DFT results

CuRhLa [P$\bar{6}$m2, #187] was studied in r2SCAN, where its lightness (L*) equals 80, its a* value equals -2, its CIELAB b* (+ yellow, − blue) equals 3 and its C* equals 4. Within r2SCAN, ordered SnAs$_{0.8}$P$_{0.2}$ [I4/mmm, #139] is found to have a lightness (L*) of 89, an a* value of -2, a CIELAB b* (+ yellow, − blue) of 1 and a C* of 2. Within r2SCAN, Cu$_{2}$Pt$_{2}$P [Ccc2, #37] is found to have a lightness (L*) of 74, an a* value of -1, a CIELAB b* (+ yellow, − blue) of 0.00 and a C* of 1. Rh$_{5}$Hf$_{4}$Ca [P4/mmm, #123] was studied in r2SCAN, where its lightness (L*) equals 69, its a* value equals 9, its CIELAB b* (+ yellow, − blue) equals 7 and its C* equals 12. Sc3GaO [Cmcm] was studied in r2SCAN, where its lightness (L*) equals 72, its a* value equals 0.00, its CIELAB b* (+ yellow, − blue) equals 1 and its C* equals 1. Within r2SCAN, Y2MgRh3Ge4 [P-4m2] is found to have a lightness (L*) of 72, an a* value of 7, a CIELAB b* (+ yellow, − blue) of 3 and a C* of 8. Within r2SCAN, Np2AsN2 [P-3m1] is found to have a lightness (L*) of 73, an a* value of -2, a CIELAB b* (+ yellow, − blue) of 4 and a C* of 4. Y$_{4}$GeSb$_{2}$As [P2/m, #10] was studied in r2SCAN+rVV10, where its lightness (L*) equals 63, its a* value equals 2, its CIELAB b* (+ yellow, − blue) equals 4 and its C* equals 4. Bi$_{2}$La$_{4}$TeSe [P2/m, #10] was studied in r2SCAN+rVV10, where its lightness (L*) equals 63, its a* value equals -1, its CIELAB b* (+ yellow, − blue) equals -4 and its C* equals 4. ZnTi$_{2}$HfN [P4/mmm, #123] was studied in r2SCAN, where its lightness (L*) equals 77, its a* value equals 1, its CIELAB b* (+ yellow, − blue) equals -3 and its C* equals 3. Ir$_{2}$Y$_{2}$Si$_{2}$C [C2/m, #12] was studied in r2SCAN, where its lightness (L*) equals 69, its a* value equals 1, its CIELAB b* (+ yellow, − blue) equals -2 and its C* equals 3. NiSi [Pmmn] was studied in r2SCAN, where its lightness (L*) equals 77, its a* value equals 0.00, its CIELAB b* (+ yellow, − blue) equals 4 and its C* equals 4. Within r2SCAN, Ti4GeC2Bi [P-6m2] is found to have a lightness (L*) of 76, an a* value of 1, a CIELAB b* (+ yellow, − blue) of 6 and a C* of 6. Bi$_{2}$Zr$_{8}$S [C2/m, #12] was studied in r2SCAN, where its lightness (L*) equals 76, its a* value equals 0.00, its CIELAB b* (+ yellow, − blue) equals 2 and its C* equals 2. Within r2SCAN, SnMgCa [Pnma, #62] is found to have a lightness (L*) of 81, an a* value of -5, a CIELAB b* (+ yellow, − blue) of 0.00 and a C* of 5. SnRh$_{4}$Mg$_{3}$ [R$\bar{3}$m, #166] was studied in r2SCAN, where its lightness (L*) equals 78, its a* value equals 0.00, its CIELAB b* (+ yellow, − blue) equals 2 and its C* equals 2. Within r2SCAN, Al$_{3}$PtCa$_{3}$Si$_{2}$ [P$\bar{6}$2m, #189] is found to have a lightness (L*) of 77, an a* value of -4, a CIELAB b* (+ yellow, − blue) of 7 and a C* of 8. Within r2SCAN, ZnAgMg$_{2}$ [Pmmm, #47] is found to have a lightness (L*) of 94, an a* value of 2, a CIELAB b* (+ yellow, − blue) of -1 and a C* of 2. YPt2In2 [P-3m1] was studied in r2SCAN, where its lightness (L*) equals 80, its a* value equals 2, its CIELAB b* (+ yellow, − blue) equals 3 and its C* equals 3. PdHfAs [P$\bar{6}$2m, #189] was studied in r2SCAN, where its lightness (L*) equals 72, its a* value equals -1, its CIELAB b* (+ yellow, − blue) equals 1 and its C* equals 1. MgMnRh2C [P4/mmm] was studied in r2SCAN, where its lightness (L*) equals 77, its a* value equals 1, its CIELAB b* (+ yellow, − blue) equals 0.00 and its C* equals 1. LaSr$_{2}$Se$_{3}$ [C2/m, #12] was studied in r2SCAN+rVV10, where its lightness (L*) equals 35, its a* value equals 3, its CIELAB b* (+ yellow, − blue) equals -13 and its C* equals 13. Within r2SCAN, Rh$_{3}$Ni$_{2}$Ca$_{2}$B$_{4}$ [Fmmm, #69] is found to have a lightness (L*) of 76, an a* value of -2, a CIELAB b* (+ yellow, − blue) of 8 and a C* of 8. AuCuSrSi$_{2}$ [I$\bar{4}$m2, #119] was studied in r2SCAN, where its lightness (L*) equals 69, its a* value equals 3, its CIELAB b* (+ yellow, − blue) equals -1 and its C* equals 3.